HfZrO4 (Pc), Sr on Hf's site next to W on Hf's site, polar orthorhombic phase, Hf and Zr in alternate (001) planes, charge +1, spin 1/2, about C1 symmetry, nucleus: W with 7 O at 1.77 to 2.30 Å, part of the defect, 3.77 Å from the atom with the most spin by PBEsol on HSE06 geometries (remark: transition-metal guests' couplings missed their lab check; this charge is never the stable one; the PAW potential made test molecules' isotropic parts too large; the isotropic part lacks core polarization) => ¹⁸³W isotropic hyperfine coupling constant -0.23 MHz
indium gallium zinc oxide (InGaZnO4) (P2/m), W_In–Mg_Zn, Ga and Zn ordered in rows, charge +2, spin 1/2, on the In site with 6 O at a mean 2.19 Å, about C1 symmetry, nucleus: W with 6 O at 1.92 to 2.04 Å, part of the defect and with the most spin by HSE06 hybrid DFT (remark: transition-metal guests' couplings missed their lab check; sensitive to the k-mesh; much of the isotropic part may be the PAW potential's error; the PAW potential made test molecules' isotropic parts too large; the orbital term is left out, and may be large; the isotropic part lacks core polarization; in a test radical the isotropic part was over 25% off the all-electron value) => ¹⁸³W isotropic hyperfine coupling constant -94.7 MHz
monoclinic HfO2 (P21/c), Si on Hf's site next to W on Hf's site, charge +1, spin 1/2, about C1 symmetry, nucleus: W with 7 O at 1.91 to 2.22 Å, part of the defect and with the most spin by PBEsol on HSE06 geometries (remark: transition-metal guests' couplings missed their lab check; much of the isotropic part may be the PAW potential's error; the PAW potential made test molecules' isotropic parts too large; the orbital term is left out, and may be large; the isotropic part lacks core polarization) => ¹⁸³W isotropic hyperfine coupling constant -110 MHz